According to hybrid DFT (HSE06), Rb3Cu2I5 in Immm has a formation energy of -1.15 eV per atom.
According to hybrid DFT (HSE06), IrCuAl2 in P6_3mc has a formation energy of -0.62 eV per atom.
At the hybrid DFT (HSE06) level, TaNbCu3Ag3 in P4mm shows a formation energy of 0.34 eV per atom.
According to RPA@r2SCAN, B2CS in I-42d has a formation energy of -0.33 eV per atom.
According to DFT (PBEsol), NaCaCdInBr6 in R3 has a formation energy of -1.39 eV per atom.
According to MS2, Cu3Ni3Sn2 in Fmmm (remark: doubtful: it includes the strain energy of another functional's geometry) has a formation energy of -0.11 eV per atom.
According to DFT (r2SCAN), In2Al2N3As in Pmm2 has a formation energy of -0.51 eV per atom.
At the PET-OMat-S+D3(BJ) (machine-learned potential) level, CsBiTe2 in R3m shows a formation energy of -0.61 eV per atom.
At the PBEsol+D3(BJ) level, Rb2Li2SeTe in P4mm shows a formation energy of -1.26 eV per atom.
At the DFT (LDA) level, Ag2AsS3 in Imm2 shows a formation energy of -0.14 eV per atom.
At the MACE-MPA-0+D3(BJ) (machine-learned potential) level, As4SOSe4 in Cm shows a formation energy of -0.26 eV per atom.
According to DFT (PBEsol), ZnCu2SiS4 in Pmn21 has a formation energy of -0.60 eV per atom.
According to RPA@r2SCAN, ZrPtNiZn in I-4m2 has a formation energy of -0.65 eV per atom.
According to r2SCAN+rVV10, Cs3RbPd2Se4 in C2 (remark: doubtful: it includes the strain energy of another functional's geometry) has a formation energy of -1.06 eV per atom.
According to hybrid DFT (HSE06), Sr2AsI in R-3m (remark: doubtful: it includes the strain energy of another functional's geometry) has a formation energy of -1.64 eV per atom.
According to SOGGA, AuCuGa4 in P4/mmm has a formation energy of -0.17 eV per atom.
At the PET-MAD-S 1.6 (machine-learned potential) level, WTaN2 in P3m1 shows a formation energy of -0.51 eV per atom.
According to PET-MAD-S 1.6+D3(BJ) (machine-learned potential), Cd4MgTe5 in R3m has a formation energy of -0.65 eV per atom.
According to MS1, HfNb2Si6 in C222 has a formation energy of -0.40 eV per atom.
At the DFT (r2SCAN) level, LaIn2HgSi in I4mm shows a formation energy of -0.31 eV per atom.
According to DFT (LDA), InBPSb in Pmm2 has a formation energy of 0.04 eV per atom.
At the LAK level, La3YNi4 in Cm (remark: doubtful: it includes the strain energy of another functional's geometry) shows a formation energy of -0.20 eV per atom.
According to PET-OMat-S (machine-learned potential), Nb5VAl2 in I4/mmm has a formation energy of -0.14 eV per atom.
At the DFT (LDA) level, BaAgZn2 in R-3m shows a formation energy of -0.19 eV per atom.
At the RPA@r2SCAN level, NbW4 in I4/m shows a formation energy of -0.03 eV per atom.
According to PET-OMAD-S (machine-learned potential), Nb3Ru in Fm-3m has a formation energy of -0.20 eV per atom.
According to DFT (LDA), InGa2NAs2 in Imm2 (remark: doubtful: it includes the strain energy of another functional's geometry) has a formation energy of -0.14 eV per atom.
According to DFT (PBEsol), BeZn5SSe5 in Pm has a formation energy of -0.70 eV per atom.
According to r2SCAN+SOC, ZrTiZn in P4/nmm has a formation energy of -0.18 eV per atom.
At the vdW-DF-cx level, H2Hg2O3 in P-3m1 shows a formation energy of -0.71 eV per atom.
According to optB88-vdW, NbIrPb in F-43m has a formation energy of -0.08 eV per atom.
According to optB88-vdW, Mo5Pt3 in Cmmm has a formation energy of -0.21 eV per atom.